{"formula": "Na3BaLaO4", "sg": "Cm", "case": "element: Na, temperature: 600, vacancies: 2", "xc": "PET-MAD, by classical dynamics", "log₁₀ Na-ion conductivity (or upper bound) at 600 K with 2% Na vacancies from MD with a universal interatomic potential [S/cm]": -1.13}